First-principles data

bcc elemental potassium by HSEsol -> second-order elastic constant C33 4.2 GPa, second-order elastic constant C44 2.8 GPa, second-order elastic constant C66 2.8 GPa; vs experiment: C44 = 1.88 GPa (bcc, single crystal, 295 K, adiabatic)